First-principles data

At the HSE06 hybrid DFT level, interstitial H in amorphous InGaZnO4 of low density (5.53 g/cm³) (mean over 5 sites with 2 In + 1 Zn around the hydroxyl's O) (remark: a learned potential made the glass; not checked against measurements) shows a lowest single-hop barrier (charge +1, the proton moves to another O) of 0.83 eV.